When silicon at the nitrogen position in Al₇BN₈ (#8) (ordered alloy structure, 2a position with a local environment of 1 B and 3 Al, site–neighbour distances averaging 1.83 Å) is calculated with r²SCAN, the distance from the Si atom to its nearest neighbour, N (charge +5) is 1.78 Å, the displacement of the Si atom from the lattice site (charge +5) is 1.56 Å, the distance from the Si atom to its nearest neighbour, N (charge +4) is 1.80 Å, the displacement of the Si atom from the lattice site (charge +4) is 1.41 Å, the distance from the Si atom to its nearest neighbour, N (charge +3) is 1.86 Å and the displacement of the Si atom from the lattice site (charge +3) is 1.30 Å.